Calculated properties

Q: What does RPBE//r²SCAN+rVV10 give for the reaction OH(surface) + HF(g) → F(surface) + H2O(g) on hydroxylated m-ZrO2(001) (7.5 bridging OH nm⁻²) after exchange of 7.5 OH nm⁻² for F (cell area 1.07 nm²) (remark: not checked against measurements)?
A: The avg. reaction energy, zero to current coverage is -0.52 eV and the avg. reaction energy, initial coverage 5.6 nm⁻², final coverage as stated is -0.47 eV.

Q: What does r2SCAN give for tungsten substituted for silicon at the (101) twin boundary in MnP-structured NiSi (one solute per 1.01 nm² of boundary area) (remark: not checked against measurements)?
A: The lowest segregation energy, referenced to a substitutional site in bulk NiSi (negative values favour segregation) is -1.39 eV.

Q: What does HSE06 give for C on Mg's site in rutile MgF2 (space group P42/mnm)?
A: The highest stable charge state is 2 e and the lowest charge state that is stable is -2 e.

Task: estimate the r2SCAN result for a Zn atom (bonded to 4 O; 3.99 Å from the defect) at interstitial H (charge -1; as H on metal; nearest metals Zn at 1.6 Å, Zn at 1.8 Å, Ga at 3.2 Å, Ga at 3.4 Å and Zn at 3.5 Å) in amorphous GaZnO_x (Ga/Zn = 1/2) (remark: such values missed their lab check; a learned potential made the glass; usually not the lowest form at this charge; includes a lasting rearrangement of the glass).
Answer: ⁶⁷Zn NQCC (C_Q) 27.4 MHz and asymmetry ηQ of the quadrupole coupling tensor 0.69

Q: What does binary-encounter-Bethe (BEB) theory on G0W0 levels//ωB97X-D3(BJ) give for gaseous GeCl3(Me-amd) (name: trichloro(N,N'-dimethylacetamidinato)germane) (remark: this method missed its lab check)?
A: The peak total electron-impact ionisation cross-section is 28.7 Å².

Task: estimate the ωB97M-V/SMD//B3LYP-D4 result for Si-H bond cleavage in Si(GeH3)3-H, a SiGe cluster model, by aqueous HF with H3O⁺ (reactants plus 3 explicit H2O, preformed etchant complex conc. 1 M, direct non-adduct route) (remark: this method missed its lab check).
Answer: ΔG(separated reactants → reactant complex) at 25 °C 30.6 kJ/mol, Gibbs free energy of activation for Si–F bond formation, Si–H bond cleavage and 3 H transfers at 25 °C relative to the separated reactants 108.8 kJ/mol and ΔG of the product complex vs. separated reactants (25 °C) -33.7 kJ/mol

Task: estimate the r²SCAN molecular dynamics result for the recoil ejection of Cl from the surface of a-HfO2 with OH at 6.7 per nm², then chlorine-substituted (Cl for OH, 1.7 per nm²) (Cl atom 2.32 Å below the topmost atom, with 2 Cl-Hf bonds to the surface, 6.859 eV recoil along the outward surface normal, 1.19 nm² cell, 0 K, single trajectory) (remark: a learned potential made the glass).
Answer: kinetic energy of Cl along the surface normal at t = 8.74 fs 6.40 eV, kinetic energy of Cl along the surface normal at t = 17.74 fs 5.62 eV, kinetic energy of Cl along the surface normal at t = 26.74 fs 4.89 eV, kinetic energy of Cl along the surface normal at t = 37.24 fs 4.19 eV, kinetic energy of Cl along the surface normal at t = 47.74 fs 3.64 eV and kinetic energy of Cl along the surface normal at t = 59.74 fs 3.16 eV

Task: estimate the rev-vdW-DF2 result for an ordered monolayer of the carboxylic acid C19H38O2 (R-COOH → RCOO* + H*, R = octadecyl, H* on a surface anion) on bare GaN(10-10) surface (coverage 4.06 molecules nm⁻², 2 per surface cell) (remark: this kind of calculation missed its lab check; such changes were mostly too negative).
Answer: vacuum level shift ΔE_vac on coating, excluding band bending -1.02 eV